Simulation summary

r2SCAN+rVV10 gives intralayer Cu interstitial in free-standing monolayer 1T-PtSe2 an equilibrium charge state at midgap of 0.00 e.
dielectric-dependent range-separated hybrid r2SCAN gives free-standing pentagonal PdSe2 ML with Nb on one Pd site an equilibrium charge state at midgap of 0.00 e, a highest accessible stable charge state q of 1 e and a lower end of the range of stable charges of -1 e.
rev-vdW-DF2 predicts that Sb_S in free-standing monolayer GaS has an equilibrium charge state at midgap of -1 e.
HSE06 gives an adatom of Cl on free-standing monolayer BiOCl an equilibrium charge state at midgap of -1 e, a highest accessible stable charge state q of 1 e and a lower end of the range of stable charges of -1 e.
dielectric-dependent range-separated hybrid r2SCAN predicts that an adatom of Ge on free-standing monolayer 2H-MoSe2 has an equilibrium charge state at midgap of 0.00 e, a highest accessible stable charge state q of 2 e and a lower end of the range of stable charges of 0.00 e.
r2SCAN+rVV10 gives OH on As's site in free-standing monolayer arsenene (buckled honeycomb) an equilibrium charge state at midgap of 0.00 e.
HSE06 predicts that Co_B in free-standing monolayer h-BN has an equilibrium charge state at midgap of 0.00 e, a highest accessible stable charge state q of 0.00 e and a lower end of the range of stable charges of -1 e.
rev-vdW-DF2 gives a free-standing 2H-MoTe2 monolayer containing C_Te next to V_Te in the opposite Te sublayer an equilibrium charge state at midgap of 0.00 e.
rev-vdW-DF2 predicts that Au adsorbed on free-standing single-layer 2H-WSe2 with 2% biaxial compressive strain has an equilibrium charge state at midgap of 0.00 e.